DFT results

DFT-PBE gives Pb₂Zr₂SSe₅ in Amm2 (lattice parameters set to Ba₂Zr₂SSe₅ values) a mean NN distance of 2.670 Å and a mean Pb-site bond distance (CN = 12) of 3.665 Å.

DFT-PBEsol predicts that Ta3SiC4 in P-43m (+3% uniaxial strain along [001], other dimensions held) has a theoretical bandgap energy of 0.00 eV.

DFT-PBE gives BaSrHf₂O₆ in P4/mmm ((001) in-plane biaxial strain of +1.6%) an energy difference ΔE with respect to the unstrained lattice of 7.706 meV per atom and a mean in-plane stress (negative in compression) of 5.404 GPa.

DFT (LDA) predicts that a sheet of Sc2Te3 has a theoretical direct gap E_g,dir of 0.933 eV.